When a substitutional Mn impurity at the Zn site (MnZn) in wurtzite zinc oxide is calculated with DFT-HSE06, the nearest-neighbor Mn-O distance (charge state +2) is 1.76 angstrom, the off-centre displacement of the Mn atom at charge +2 is 0.06 angstrom, the nearest-neighbor Mn-O distance (charge state +1) is 1.87 angstrom, the off-centre displacement of the Mn atom at charge +1 is 0.04 angstrom, the nearest-neighbor Mn-O distance (charge state 0) is 2.03 angstrom and the off-centre displacement of the Mn atom at charge 0 is 0.00 angstrom.